Simulation summary

We ran PET-OMAD-S (machine-learned potential) on Pb4SnSTe4 (space group R-3m) and found that its volume per atom is 31.3 A^3/atom.
When Ag4In3Sn3 (space group P3m1) is calculated with BEEF-vdW, the density of electronic states g(E) within roughly 0.2 eV on either side of the Fermi level is 0.353 states/eV per atom.
We ran GAM on In3Al2N2P3 (space group R3m) and found that its volume per atom is 19.8 A^3/atom.
We ran MACE-MPA-0 (machine-learned potential) on HgMn2S2Te (space group Imm2) (remark: not the ground state) and found that its lowest zone-center optical phonon frequency (negative if imaginary) is 43.55 1/cm.